Computed values

Within r²SCAN+rVV10//rev-vdW-DF2, SiBr<sub>4</sub>(ads) on Si-terminated MoSi<sub>2</sub>(112), tetragonal phase (remark: the same calculation in rev-vdW-DF2 missed its lab check on binding energies) is found to have a harmonic free energy of adsorption at 10 Pa (200 °C) of 0.72 eV, a harmonic free energy of adsorption at 10 Pa (300 °C) of 0.97 eV and a harmonic free energy of adsorption at 10 Pa (400 °C) of 1.22 eV. Within rev-vdW-DF2, Si-terminated IrSi(011) slab (axes b < a < c) carrying adsorbed CH<sub>3</sub>CH<sub>2</sub>CH<sub>3</sub> (remark: this method missed its lab check on binding energies) is found to have a harmonic free energy of adsorption at 10 Pa (200 °C) of 0.71 eV, a harmonic free energy of adsorption at 10 Pa (300 °C) of 0.93 eV and a harmonic free energy of adsorption at 10 Pa (400 °C) of 1.14 eV. Within r²SCAN+rVV10//rev-vdW-DF2, Mo(PhEt)2 adsorbed on Mo(111) (PhEt: ethylbenzene) (remark: the same calculation in rev-vdW-DF2 missed its lab check on binding energies; some starts fell apart, so it may be short-lived) is found to have a harmonic free energy of adsorption at 10 Pa (200 °C) of -1.13 eV, a harmonic free energy of adsorption at 10 Pa (300 °C) of -0.85 eV and a harmonic free energy of adsorption at 10 Pa (400 °C) of -0.57 eV. Within rev-vdW-DF2, the SiH<sub>4</sub> adsorbate on the Co/Si-terminated CoSi(100) facet (remark: this method missed its lab check on binding energies) is found to have a harmonic free energy of adsorption at 10 Pa (200 °C) of 0.06 eV, a harmonic free energy of adsorption at 10 Pa (300 °C) of 0.29 eV and a harmonic free energy of adsorption at 10 Pa (400 °C) of 0.52 eV.